* Ge2Bi2STe4 [R3m], neutral Te vacancy (next to 3 Bi), 36-atom cell, from the pure elements: HSE (remark: doubtful: it includes the strain energy of another functional's geometry) defect formation enthalpy ΔHf 1.4 eV
* Ni2AuZn [P4/mmm], Cu substituting for Zn, 1 in 8: GGA-PBEsol ΔE_sub 0.8 eV
* Mg2Pd3Sn2 [R3m], (11-20) surface, 11.2 Å film: HSE computed E_gap 0.0 eV
* Ta₃W₄Mo [P4/mmm], point defect Nb_{Ta} (site 2 of 2), 1 out of 12: GGA-PBEsol ΔE_sub 0.1 eV